According to r²SCAN, an O atom (bonded to 1 Ga and 2 Zn; 2.67 Å from the defect) at interstitial H (charge -1; as H on metal; nearest metals Zn at 1.8 Å, In at 1.9 Å, Zn at 2.5 Å, In at 3.4 Å and Zn at 3.5 Å) in amorphous InGaZnO4 (cooled at 3 K/ps) (remark: not checked against measurements; a learned potential made the glass; usually not the lowest form at this charge; includes a lasting rearrangement of the glass; without the cell's charged background, about 0.2 eV higher per unit of positive charge; with the core hole its sign may differ) has an initial-state O 1s binding-energy shift (relative to its element's mean in the defect-free film) of 0.14 eV and an initial-state O 1s binding-energy shift (relative to the same atom without the defect) of 0.01 eV.